Simulation summary

| crystal | space group | case | functional | remark | net moment [μB/atom] |
|---|---|---|---|---|---|
| TiRhCoSn(1 1 0) surface | F4̄3m, no. 216 | 6.5 Å thin film | DFT (r2SCAN) | not the ground state; doubtful: the cells may be in different spin or electronic states, so their differences needn't come from the stated change | 0.3 |